DFT results

Formula; Space group; System; Functional; DMFT average long-lived local moment per Co atom [μB]
CoBeSiO₄; I4̄; double counting: following, kelvin: 600; PBEsol+DMFT at 600 K; 2.9
AlGaCoO₄; Imma; double counting: following, kelvin: 600; PBEsol+DMFT at 600 K; 2.9
CsCoCl3; P63/mmc; double counting: following, kelvin: 600; PBEsol+DMFT at 600 K; 2.9
BaCoF4; Cmc21; double counting: following, kelvin: 600; PBEsol+DMFT at 600 K; 2.9